Calculated properties

## NiAg2Al5 in Pmm2
PW91 results
density of states within about 0.2 eV of the Fermi level: 0.359 states/eV per atom

## WN in P6₃mc, pressure: 8 GPa
r2SCAN+SOC results
density of states within about 0.2 eV of the Fermi level: 0.639 states/eV per atom
mean Fermi velocity: 3.934 10⁵ m/s

## WZrC₂ in P-6m2
LAK results
density of states within about 0.2 eV of the Fermi level: 0.554 states/eV per atom
mean Fermi velocity: 3.091 10⁵ m/s

## TiMoN2 in P3m1
LDA results
density of states within about 0.2 eV of the Fermi level: 0.441 states/eV per atom
mean Fermi velocity: 2.487 10⁵ m/s

## Nb, biaxially strained by +0.75% in the (001) plane
PBE results
density of states within about 0.2 eV of the Fermi level: 1.548 states/eV per atom
mean Fermi velocity: 5.458 10⁵ m/s
energy relative to the unstrained cell: 1.505 meV/atom
mean in-plane stress, positive in tension: 1.649 GPa

## NiCo₂Fe₃ in Cmmm, under uniaxial strain of -0.5% in the [010] direction
PBE results
density of states within about 0.2 eV of the Fermi level: 0.967 states/eV per atom
spin polarisation near the Fermi level: -72.31 %
largest spin moment on one atom: 2.734 μB
energy relative to the unstrained cell: -0.027 meV/atom
uniaxial stress, positive in tension: -0.445 GPa

## Fe5CoPtNi in P4/mmm, -1.6% uniaxial strain along [010]
PBEsol results
density of states within about 0.2 eV of the Fermi level: 1.001 states/eV per atom
spin polarisation near the Fermi level: -39.29 %
largest spin moment on one atom: 2.599 μB
energy relative to the unstrained cell: 0.477 meV/atom
uniaxial stress, positive in tension: -0.744 GPa

## PdNiSn2 in P21/m
LDA results
density of states within about 0.2 eV of the Fermi level: 0.314 states/eV per atom

## Al₂NiTi in Pmc2₁, biaxially strained by +1% in the (100) plane
r²SCAN results
density of states within about 0.2 eV of the Fermi level: 0.730 states/eV per atom

## Sn3CdO4 in Amm2, on the lattice of Sn3ZnO4
PBE results
density of states within about 0.2 eV of the Fermi level: 0.055 states/eV per atom

## hexagonal InNi₂
r²SCAN results
remark: doubtful
density of states within about 0.2 eV of the Fermi level: 0.616 states/eV per atom

## Hf₃P₂S₃ in P-62m, under uniaxial strain of +1.2% in the [11-20] direction
r2SCAN+rVV10 results
density of states within about 0.2 eV of the Fermi level: 0.124 states/eV per atom